DFT results

According to rev-vdW-DF2, the conversion of adsorbed CH2 and adsorbed oxygen into adsorbed CH and adsorbed OH on Ni(111) (remark: not checked against measurements) has a reaction energy E_rxn, non-interacting separate adsorbates of -0.16 eV.
According to rev-vdW-DF2, Ir(cyclo[C(CHCH3)CHCHCHCH])(cod)* → Ir(cod)* + cyclo[C(CHCH3)CHCHCHCH]* on Ir(111) (cod: 1,5-cyclooctadiene) (remark: this method puts whole depositions too far uphill) has a reaction energy E_rxn, non-interacting separate adsorbates of -0.49 eV.